Crystal, Space group, Functional, Result
NaTl₃Nb₄O₉(PO₄)₂, Ama2, DFT (r2SCAN), nearest neighbours (P–O) 1.51 Å; nearest neighbours (Nb–O) 1.87 Å; nearest neighbours (Na–O) 2.42 Å; nearest neighbours (Tl–O) 2.67 Å
V2FeCoIr2Al2, P-4m2, DFT (r2SCAN), nearest neighbours (Co–Al) 2.55 Å; nearest neighbours (Ir–Al) 2.55 Å; nearest neighbours (V–Fe) 2.55 Å; nearest neighbours (V–Ir) 2.55 Å